Calculated properties

- RbCoUS₃ in #63: r2SCAN principal component of the electric field gradient at the rubidium site 2.83 ×10²¹ V/m², asymmetry parameter η of the Rb EFG tensor 0.82, magnitude of C_Q(Rb) 9.12 MHz, maximum rubidium nuclear quadrupole resonance (NQR) frequency 5.05 MHz, principal component of the electric field gradient at the cobalt site 4.49 ×10²¹ V/m², asymmetry parameter η of the Co EFG tensor 0.06
- Sr3GeO in Pnma, electrons: r2SCAN+SOC (remark: The undoped crystal's own electrons and holes change the coefficient by 10 μV/K or more up to 10¹⁸ per cm³ at 600 K and up to 10¹⁹ at 900 K, and the second set's often at heavier doping and lower temperature too. Those values hang on the gap, and on giving electrons and holes the same relaxation time. r2SCAN usually makes a gap too narrow. HSE06 gives these bands a gap of 0.70 eV) Seebeck coefficient (1e+21 cm⁻³ doping, 300 K) -25 μV K⁻¹
- TiMnIrGa in #119: r2SCAN principal component of the electric field gradient at the manganese site -0.76 ×10²¹ V/m²
- Pb2B2O5 in P1, Ge on B's site, site 1a at 0.2 0.35 0.01: r2SCAN with HSE06 band edges ε(+/−) − E_v 3.08 eV, E_c − ε(+/−) 0.68 eV
- SrIr₃Zn₂ in #191: r2SCAN magnitude of C_Q(Ir) 463 MHz, maximum iridium nuclear quadrupole resonance (NQR) frequency 234 MHz
- Y₅HgSe₄ in #87: r2SCAN+rVV10 principal component of the electric field gradient at the mercury site 1.08 ×10²¹ V/m², asymmetry parameter η of the Hg EFG tensor 0.00, magnitude of C_Q(Hg) 10.1 MHz, maximum mercury nuclear quadrupole resonance (NQR) frequency 5.03 MHz
- CeAuAl in #62: r2SCAN principal component of the electric field gradient at the gold site 12.8 ×10²¹ V/m², asymmetry parameter η of the Au EFG tensor 0.54, magnitude of C_Q(Au) 170 MHz, maximum gold nuclear quadrupole resonance (NQR) frequency 89.0 MHz
- Nb2Ir2In in P4/mbm, 193Ir Mössbauer spectrum: r2SCAN nuclear quadrupole splitting of Ir -1.74 mm/s, principal component of the electric field gradient at the iridium site -10.3 ×10²¹ V/m², asymmetry parameter η of the Ir EFG tensor 0.76
- Ni₈PdPt₆ in #12: r2SCAN+SOC orbital moment μ_L of Pd with magnetisation parallel to [3 0 −1] 0.015 Bohr magnetons, orbital magnetic moment of palladium with spins along [0.58 0 1] -0.007 Bohr magnetons
- Y₂AuZn₃ in #69: r2SCAN principal component of the electric field gradient at the gold site 40.0 ×10²¹ V/m², asymmetry parameter η of the Au EFG tensor 0.06, magnitude of C_Q(Au) 529 MHz, maximum gold nuclear quadrupole resonance (NQR) frequency 265 MHz
- TmPtAl in #62: r2SCAN principal component of the electric field gradient at the platinum site 33.4 ×10²¹ V/m², asymmetry parameter η of the Pt EFG tensor 0.54
- BaLu2O4 in Pnma, Cl on O's site, site 4c at 0.29 0.25 0.85, in the growth that favours it most: r2SCAN with HSE06 band edges (remark: further charges may be stable) formation energy at the VBM for charge state +1 -1.48 eV
- CrCoIr₆ in #123: r2SCAN+SOC Cr orbital magnetic moment (spin quantization axis along c) 0.031 Bohr magnetons, orbital moment μ_L of Co with magnetisation parallel to [110] 0.107 Bohr magnetons
- Y2CoIr3 in R-3m: r2SCAN+SOC MCA constant 3.09 MJ/m³, magnetocrystalline anisotropy energy 2.0 meV per magnetic atom
- Sr₂ScGaS₅ in #36, V_Sr, Wyckoff position 4a (0, 0.12, 0): r2SCAN with HSE06 band edges (remark: further charges may be stable) ε(2+/0) − E_v 0.59 eV
- Pt₂PdGa in #69: r2SCAN spectral extent of optical hyperbolicity 0.00 eV
- RhAu2Zn6 in C2/m, 197Au Mössbauer spectrum: r2SCAN nuclear quadrupole splitting of Au -0.96 mm/s, principal component of the electric field gradient at the gold site -8.98 ×10²¹ V/m², asymmetry parameter η of the Au EFG tensor 0.25
- Ti2CoB2 in Cmmm: r2SCAN+SOC MCA constant 0.054 MJ/m³, magnetocrystalline anisotropy energy 0.018 meV per magnetic atom, anisotropy field B_a 0.54 T, magnetic hardness parameter κ 1.04, BH_max limit 12 kJ/m³
- BeP2 in P41212: HSE06+SOC thermoelectric power of the undoped crystal at 900 K -46 μV K⁻¹
- alpha-PbO₂ in #60: HSE06+SOC intrinsic Seebeck coefficient along the a axis at room temperature -349 μV K⁻¹, intrinsic Seebeck coefficient along the a axis at 600 K -177 μV K⁻¹, intrinsic Seebeck coefficient along the a axis at 900 K -131 μV K⁻¹, Seebeck coefficient S_b of the undoped material at room temperature -159 μV K⁻¹, Seebeck coefficient S_b of the undoped material at 600 K -111 μV K⁻¹, Seebeck coefficient S_b of the undoped material at 900 K -105 μV K⁻¹
- InGaN (In content 12.5%)/InAlN (In content 25%) grown on GaN(10−10): HSE06+SOC (remark: the electron barrier from the first layer into the second missed its lab check) conduction band step from In₀.₁₂₅Ga₀.₈₇₅N to In₀.₂₅Al₀.₇₅N 0.311 eV
- YSc₃S₆ in #11, hole carriers: HSE06+SOC Seebeck coefficient (1e+21 cm⁻³ doping, 300 K) 9 μV K⁻¹
- LaNi₄B in #191: r2SCAN spectral extent of optical hyperbolicity 0.00 eV
- Ba3ScTe5 in P63/mcm, electrons: r2SCAN+SOC (remark: The undoped crystal's own electrons and holes change the coefficient by 10 μV/K or more up to 10²¹ per cm³ at 300 K, up to 10²¹ at 600 K and up to 10²¹ at 900 K, and the second set's often at heavier doping and lower temperature too. Those values, of which some even have their sign reversed, hang on the overlap, and on giving electrons and holes the same relaxation time. r2SCAN can close a real gap. HSE06 gives these bands no gap) Seebeck coefficient (1e+19 cm⁻³ doping, 900 K) 3 μV K⁻¹